Computed values

With PBEsol+DMFT, we obtain for Co₅Al₄Si (P4/mmm) a largest local d moment surviving at long times in the paramagnet of 0.245 Bohr magnetons, a maximum equal-time d-shell moment of 1.325 Bohr magnetons and a ratio of the quasiparticle effective mass to the band mass of 1.452. Calculations on body-centered cubic vanadium with PBEsol+DMFT yield a largest local d moment surviving at long times in the paramagnet of 0.327 Bohr magnetons, a maximum equal-time d-shell moment of 1.928 Bohr magnetons and a ratio of the quasiparticle effective mass to the band mass of 1.350.